Computed values

We ran r2SCAN+rVV10 on Cs2Tl2SnBr6 [C2/m] and found that its distance to the next valence band is 0.68 eV.
We ran r2SCAN+rVV10 on Ca5Sb2As2 [Cmce] and found that its bulk over shear modulus is 2.02, its longitudinal sound speed is 4.46 km/s, its transverse sound speed is 2.44 km/s, its mean sound speed is 2.72 km/s, its Debye temperature is 268 K and its minimum lattice thermal conductivity is 0.57 W/(m K).
We ran r2SCAN+U on Cu2PuO2(PO4)2 [C2/m, monoclinic] and found that its calculated least direct gap is 1.75 eV and its calculated band gap with spin-orbit coupling is 1.56 eV.
When C10H4O2S2 [P21/c] is calculated with r2SCAN+rVV10, the energy of formation is -0.08 eV per atom.
When YInBr4 [C2/m] is calculated with r2SCAN+rVV10, the field gradient Vzz (Y) is -6.28 ×10²¹ V/m², the field gradient's asymmetry (Y) is 0.57, the field gradient Vzz (In) is 3.69 ×10²¹ V/m², the field gradient's asymmetry (In) is 0.96, the quadrupole coupling size (In) is 68.8 MHz and the highest NQR line (In) is 10.6 MHz.
When La2YCuTe5 [Cmc21] is calculated with HSE, the calculated band gap is 0.69 eV.
When MoNi15Zn4 [P4/mmm, tetragonal] is calculated with r²SCAN, the mean Bader basin volume (Mo) is 12.5 Å³, the mean Bader basin volume (Ni) is 11.2 Å³ and the mean Bader basin volume (Zn) is 10.5 Å³.
When Cs2CuF4 [Cmce] is calculated with r²SCAN, the magnetisation is 0.085 T.
We ran r²SCAN on TiCo2 [P63/mmc, hexagonal] and found that its states at the Fermi level per eV per atom of its element (Ti 3d) is 1.17 and its states at the Fermi level per eV per atom of its element (Co 3d) is 0.88.
When Rb2Al2Si3O10 [Fdd2] is calculated with r²SCAN, the mean electron mass is 0.48 electron masses.
When Sr4Au9Al13 [P-6m2, hexagonal] is calculated with r²SCAN, the nearest neighbours (Au–Al) is 2.56 Å and the nearest neighbours (Sr–Au) is 3.25 Å.
We ran r2SCAN+U on MnGa2MoO6 [C2/c, monoclinic] and found that its electrons per atom (filled shells, Mo 4d) is 3.7, its band centre from the valence band top (filled shells, Mo 4d) is -3.83 eV, its electrons per atom (filled shells, O 2p) is 5.0 and its band centre from the valence band top (filled shells, O 2p) is -4.04 eV.